DFT results

Compound & Space group & Functional & Remark & Debye temperature (elastic) [K] \\
\hline
ScLuYLaO6 & R3 & SevenNet-l3i5 (machine-learned potential) & - & 415.6 \\
Cd2SO & P4/mmm & r2SCAN meta-GGA & - & 330.5 \\
NbTaLiNaO6 & R3 & MACE-MPA-0 (machine-learned potential) & - & 460.7 \\
Al2InYO6 & R3 & MACE-MPA-0 (machine-learned potential) & - & 574.4 \\
Zr3CN2 & P21/m & PET-OMat-S (machine-learned potential) & - & 649.9 \\
Si5C3Sn2 & Cm & MACE-MPA-0 (machine-learned potential) & - & 314.0 \\
Pb2SeS & P4/mmm & DFT (PBE) & - & 207.1 \\
Mo2WC3 & Cm & DFT (PBEsol) & - & 746.6 \\
Cs4F2ICl & P4/m & SevenNet-l3i5 (machine-learned potential) & - & 116.2 \\
WMo2O9 & Cmmm & DFT (PBE) & - & 630.0 \\
BaSrHf2O6 & Amm2 & r²SCAN+D3(BJ) & doubtful & 496.8 \\
AlInN2 & P-4m2 & r2SCAN meta-GGA & - & 556.9 \\
ZrHfN2 & Pmmn & DFT (PBEsol) & - & 576.6 \\
MgZn3Sn2Si2O12 & R3 & rigid-ion Morse (force field) & - & 527.5 \\
PbLiOI & C2/m & DFT (PBE) & - & 133.8 \\
Al4GaP5 & Imm2 & PET-OMAD-S+D3(BJ) (machine-learned potential) & - & 481.7 \\